First-principles data

Formula & Symmetry & System & Functional & Magnetic moment per atom [Bohr magnetons per atom] \\
\hline
L10 NiFe & P4/mmm & (110) surface, 7.0 Å film & GGA-PBE & 1.74 \\
Fe$_4$Cr & C2/m & (100)-oriented surface, 17.2-Å-thick slab & GGA-PBEsol & 1.67 \\